KAgMgCl4 (P21/m) | r2SCAN + SOC | valence spin splitting 0.00 meV | valence spin splitting coefficient α 0.00 eV Å | conduction spin splitting 0.00 meV | conduction spin splitting coefficient α 0.00 eV Å
BiTiBO5 (C2/c, #15) | r2SCAN + SOC | valence spin splitting 0.00 meV | valence spin splitting coefficient α 0.00 eV Å | conduction spin splitting 0.00 meV | conduction spin splitting coefficient α 0.00 eV Å
CaMgGe (P4/nmm, #129) | r2SCAN + SOC | valence spin splitting 0.00 meV | valence spin splitting coefficient α 0.00 eV Å | conduction spin splitting 0.00 meV | conduction spin splitting coefficient α 0.00 eV Å
TlH5P2O8 (C2/c, #15) | r2SCAN + SOC | valence spin splitting 0.00 meV | valence spin splitting coefficient α 0.00 eV Å | conduction spin splitting 0.00 meV | conduction spin splitting coefficient α 0.00 eV Å
In2Si2O7 (Fd-3m) | r2SCAN + SOC | valence spin splitting 0.00 meV | valence spin splitting coefficient α 0.00 eV Å | conduction spin splitting 0.00 meV | conduction spin splitting coefficient α 0.00 eV Å
BiCdO2F (P21/m) | r2SCAN + SOC | valence spin splitting 0.00 meV | valence spin splitting coefficient α 0.00 eV Å | conduction spin splitting 0.00 meV | conduction spin splitting coefficient α 0.00 eV Å
NaInGeS4 (Cmcm, #63) | r2SCAN + SOC | valence spin splitting 0.00 meV | valence spin splitting coefficient α 0.00 eV Å | conduction spin splitting 0.00 meV | conduction spin splitting coefficient α 0.00 eV Å
Bi2CdZrO6 (R3) | r2SCAN + SOC | valence spin splitting 15 meV | conduction spin splitting 360 meV | conduction spin splitting coefficient α 1.2 eV Å
Pb(NH3)2Br2 (C2/m, #12) | r2SCAN + SOC | valence spin splitting 0.00 meV | valence spin splitting coefficient α 0.00 eV Å | conduction spin splitting 0.00 meV | conduction spin splitting coefficient α 0.00 eV Å
C7H14ClNO2 (P2_1/m, #11) | r2SCAN + SOC | valence spin splitting 0.00 meV | valence spin splitting coefficient α 0.00 eV Å | conduction spin splitting 0.00 meV | conduction spin splitting coefficient α 0.00 eV Å
Ag2AuPS4 (Fmm2) | r2SCAN + SOC | valence spin splitting 0.00 meV | valence spin splitting coefficient α 0.14 eV Å | conduction spin splitting 10 meV | conduction spin splitting coefficient α 0.57 eV Å
Mg4SnN4 (P-1, #2) | r2SCAN + SOC | valence spin splitting 0.00 meV | valence spin splitting coefficient α 0.00 eV Å | conduction spin splitting 0.00 meV | conduction spin splitting coefficient α 0.00 eV Å
KLiIn2Br8 (I-4m2) | r2SCAN + SOC | valence spin splitting 4 meV | valence spin splitting coefficient α 0.05 eV Å | conduction spin splitting 0.00 meV
RbK4Cl5 (C2/m, #12) | r2SCAN + SOC | valence spin splitting 0.00 meV | valence spin splitting coefficient α 0.00 eV Å | conduction spin splitting 0.00 meV | conduction spin splitting coefficient α 0.00 eV Å
Bi2ZnSnO6 (P2_1/c, #14) | r2SCAN + SOC | valence spin splitting 0.00 meV | valence spin splitting coefficient α 0.00 eV Å | conduction spin splitting 0.00 meV | conduction spin splitting coefficient α 0.00 eV Å
C38H36 (P-1, #2) | r2SCAN + SOC | valence spin splitting 0.00 meV | valence spin splitting coefficient α 0.00 eV Å | conduction spin splitting 0.00 meV | conduction spin splitting coefficient α 0.00 eV Å